At the DFT (r2SCAN) level, As substituting for Se (site 2 of 4) in TlSbSe2 (P1) (1 in 24) shows a net μ_spin per cell of 1 μ_B and a max. atomic spin moment m_s of 0.382 μ_B.